SrAg<sub>2</sub>VS<sub>4</sub> (I222, no. 23) by r²SCAN → shear elastic modulus 16.3 GPa, Young's modulus E 44.2 GPa, negative ratio of transverse to axial strain 0.35, density ρ 4.52 g/cc, inverse volume compressibility 48.6 GPa, Ranganathan–Ostoja-Starzewski anisotropy index 0.18
EuMgH<sub>4</sub> (Cmc2<sub>1</sub>, no. 36) by r²SCAN → Pugh ratio (K/G) 1.45, longitudinal wave speed c<sub>L</sub> 4.39 km s⁻¹, speed of sound (transverse waves) 2.63 km s⁻¹, Debye velocity 2.91 km s⁻¹, θ<sub>D</sub> 382 K, minimum lattice thermal conductivity 1.0 W/mK
orthorhombic PdK$_{2}$I$_{2}$Br$_{2}$ (Pmm2) by HSE06 → calculated band-gap energy 1.70 eV
V<sub>4</sub>CrSi<sub>3</sub> (I4/mcm, no. 140) by r²SCAN → principal EFG component V<sub>zz</sub> at the V site -1.96 ×10²¹ V/m², V-site field-gradient asymmetry parameter 0.27, modulus of the vanadium nuclear quadrupole coupling e²Qq/h 2.46 MHz, max. NQR freq. (V) 0.523 MHz, principal EFG component V<sub>zz</sub> at the Cr site -2.60 ×10²¹ V/m², Cr-site field-gradient asymmetry parameter 0.00
Mg<sub>3</sub>In<sub>2</sub>S<sub>6</sub> (P3m1, no. 156) by r2SCAN+rVV10 → second-order elastic constant C<sub>11</sub> 81.7 GPa, second-order elastic constant C<sub>12</sub> 53.3 GPa, second-order elastic constant C<sub>13</sub> 58.1 GPa, second-order elastic constant C<sub>33</sub> 80.4 GPa, second-order elastic constant C<sub>44</sub> 17.8 GPa, second-order elastic constant C<sub>14</sub> 1.4 GPa
MnNiAs<sub>2</sub> (Pmn2<sub>1</sub>, no. 31) by r²SCAN → mean Bader atomic volume of manganese 10.8 Å^3, mean Bader atomic volume of nickel 11.6 Å^3, mean Bader atomic volume of arsenic 19.7 Å^3
β-BaZn<sub>2</sub>P<sub>2</sub> by r²SCAN → number of 5p electrons per barium atom in filled states 6.0, centroid of the occupied Ba 5p PDOS (E<sub>VBM</sub> = 0) -13.96 eV, number of 3d electrons per zinc atom in filled states 10, centroid of the occupied Zn 3d PDOS (E<sub>VBM</sub> = 0) -7.49 eV, number of 3p electrons per phosphorus atom in filled states 4.8, centroid of the occupied P 3p PDOS (E<sub>VBM</sub> = 0) -2.78 eV
Sr3InGaSi2 (Imm2) by r²SCAN → principal EFG component V<sub>zz</sub> at the In site 5.61 ×10²¹ V/m², In-site field-gradient asymmetry parameter 0.74, modulus of the indium nuclear quadrupole coupling e²Qq/h 105 MHz, max. NQR freq. (In) 16.7 MHz, principal EFG component V<sub>zz</sub> at the Ga site 1.44 ×10²¹ V/m², Ga-site field-gradient asymmetry parameter 0.32